cubic copper in Fm-3m, Mg-O pair (Mg on Cu's site and interstitial O), 108-site supercell, pair separation 1.90 Å, 4 common host neighbors, O coordinated by 5 Cu by r²SCAN => shortest oxygen-copper distance 1.98 Å
a-InGaZnO (In:Ga:Zn = 2:1:2), O atom (bonded to 2 Ga and 2 Zn; 2.86 Å from the defect) at an O vacancy holding two H (charge 0; as two H on metals; the missing O was bonded to 3 In and 1 Ga; nearest metals Ga at 1.9 Å, In at 2.3 Å, In at 2.6 Å, In at 2.6 Å and Ga at 3.3 Å) by r²SCAN (remark: such values missed their lab check; a learned potential made the glass) => nuclear quadrupole coupling constant C_Q of ¹⁷O 2.36 MHz, quadrupole asymmetry parameter η 0.58
the third transition state in the aqueous cleavage of the Si-O bond of SiF2-O in the ring SiF2O(SiH2O)2 (a cluster model of strained SiO2) by water, 3 further explicit waters, in pure water, associative path; at this point: Si-O breaks and H transfer by ωB97M-V/SMD//B3LYP-D4 => Si-O Wiberg bond order (bond to the leaving group) 0.39, intrinsic atomic orbital partial charge on the central silicon atom 1.97 e, leaving O atom charge (IAO) -0.93 e
Si(100)-(2×1), with one H on each dimer atom, S atom (in COS; bonded to C, and to Si of the surface) of reacted COS (inserted into a surface Si-Si bond), coverage 0.85 per nm² by PBEsol ΔSCF on r2SCAN+rVV10 geometries (remark: its lab check passed, but had no case like this; other products may be lower) => S 2p3/2 binding energy (referenced to the vacuum level of the adsorbate-free surface, calibrated to one measured line) 166.81 eV
tetragonal polymorph of HfO₂ (P42/nmc) with cerium replacing 6.25% of the host cations, in-plane lattice fixed to the polar phase's (001) plane at 0% biaxial strain, most stable orientation of this phase, one Hf₃₀Ce₂O₆₄ special quasirandom structure by r2SCAN+rVV10 (remark: this method missed its lab check) => ΔE vs. polar Pca21 film 71.8 meV per formula unit
gas-phase reaction Sc(acac)3 → Sc(acac)2(CH3) + CH3C(O)CHCO, acac: acetylacetonate by transition-state theory on r2SCAN-D4//ωB97M-V with Lindemann falloff (remark: the same calculation in ωB97M-V missed its lab check on main-group rates; the saddle lies below the separated products; a bond opens before this saddle, over an unknown barrier) => log k upper limit (base 10, k in s⁻¹) at 300 °C and 100 Pa N₂ -13.1
a-InGaZnO (In:Ga:Zn = 1:2:1), O atom (bonded to 2 Ga and 1 Zn; to 1 Ga and 2 Zn without the defect; 2.53 Å from the defect) at interstitial H (charge -1; as H on metal; nearest metals Zn at 1.6 Å, In at 2.2 Å, Ga at 2.2 Å, Ga at 3.3 Å and Zn at 3.6 Å) by r²SCAN (remark: such values missed their lab check; a learned potential made the glass; usually not the lowest form at this charge; includes a lasting rearrangement of the glass) => nuclear quadrupole coupling constant C_Q of ¹⁷O 5.19 MHz, quadrupole asymmetry parameter η 0.42
initially bare Si0.5Ge0.5(100), with buckled dimers (p(2×2)), after adsorbing 16.3 F per nm², removal of one surface atom as SiF3(g), simulation cell with a 1.23 nm² cross-section parallel to the surface by r2SCAN+rVV10 (remark: not checked against measurements; a rebuilt layer, which a real surface needn't reach; an upper bound; one random arrangement of the alloy) => E_removal (easiest site found, any ligands from the surface) 2.94 eV